With PBEsol, we obtain for tetragonal AlTi [No. 123] (L1_0 structure, under hydrostatic tension) (remark: not checked against measurements) an ideal strength under isotropic triaxial tension (first maximum of the Cauchy stress) of 21.5 GPa and a mean linear engineering strain corresponding to the ideal strength of 16 %.